{"formula": "TiTaSb", "sg": "No. 139", "case": "neutral V(Ti), 30-atom supercell", "xc": "PBEsol", "near-Fermi-level density of states (DOS, window half-width ≈ 0.4 eV) [states/eV per atom]": 0.668}